DFT results

crystal  symmetry  system  functional  result
Zr5AlPb2  I4/mcm  (101) surface, 12.3 Å slab  DFT (r2SCAN)  electron work function 3.59 eV
Sr2Ir2CuSi3  Amm2  (010) surface, 6.3 Å slab  DFT (PBEsol)  density of electronic states g(E) within roughly 0.2 eV on either side of the Fermi level 0.596 states/eV per atom
In2GaPSb2  I-4m2  (100) surface, 6.6 Å film  HISS  theoretical min. direct gap 1.155 eV
LaZn4  Cmcm  neutral Zn vacancy (site 1 of 3), 30-atom cell  optB88-vdW  density of electronic states g(E) within roughly 0.4 eV on either side of the Fermi level 0.648 states/eV per atom
AcZnAsO  P4/nmm  (100) surface, 4.1 Å slab  mTASK  E_vac − E_VBM 3.98 eV
Sc4Pt2Ag  R-3m  (0001) surface, 22.2 Å slab  DFT (PBEsol)  surface energy σ 1.10 J m-2
TaIrCo4  F-43m  neutral vacant Ta site (Vac_Ta), simulation box of 24 atoms  DFT (r2SCAN)  avg. 1NN radial relaxation around the defect (+ outward, − inward) -0.016 angstrom; largest atomic shift in the host crystal 0.093 angstrom
scheelite-type RbReO4  -  (001) surface, 9.7 Å slab  hybrid DFT (HSE06)  average distance from each atom to its closest neighbor 1.928 angstrom; extent of the slab's atomic coordinates along the surface normal 8.506 angstrom; shortest interatomic distance 1.713 angstrom